Computed values

H-covered Si(001)-2×1, cell's unreacted Si-H bonds (14, held in place) around the step BH3(g) + H* → BH2* + H2(g) (at a surface Si atom), 2.4 nm² cell; PBEsol Born charges (remark: not checked against measurements; the product may have lower forms; rough, from few k-points); total stretching-mode intensity I_IR after the reaction step (surface-normal field) 167 km/mol
α-cristobalite SiO₂(101) with a single-silanol density of 4.9 nm⁻², cell's unreacted O-H bonds (4, held in place) around the step Mo(CO)6 → Mo(CO)5* + CO, 1.6 nm² cell; PBEsol Born charges (remark: not checked against measurements; the product may have lower forms; rough, from few k-points); total stretching-mode intensity I_IR after the reaction step (surface-normal field) 27 km/mol
4H-SiC(0001), with one H on each top Si atom, cell's unreacted Si-H bonds (8, held in place) around the step Si-H* + SiMe3(NMe2) → Si-SiMe3* + HNMe2, 1.0 nm² cell; PBEsol Born charges (remark: not checked against measurements; rough, from few k-points); summed IR stretch intensity (before the step, E ⊥ surface) 119 km/mol
otherwise H-covered Ge(110), cell's unreacted Ge-H bonds (9, held in place) around the step PH3(g) → PH2* + H* (at two bonded surface atoms (bare Ge and bare Ge)), 1.4 nm² cell; PBEsol Born charges (remark: not checked against measurements; rough, from few k-points); summed IR stretch intensity (before the step, E ⊥ surface) 135 km/mol